Computed values

Ba₂O₆PaSc (space group Fm3̄m)
functional: r²SCAN
splitting of the top two valence bands: 0.00 eV

orthorhombic Ti<sub>2</sub>Pd<sub>3</sub> (space group Cmcm, No. 63)
functional: r²SCAN
interband ε<sub>2</sub> at 0.5 eV: 69
interband ε<sub>2</sub> at 0.75 eV: 48
interband ε<sub>2</sub> at 1 eV: 26
interband ε<sub>2</sub> at 1.25 eV: 19
interband ε<sub>2</sub> at 1.5 eV: 15
interband ε<sub>2</sub> at 2 eV: 17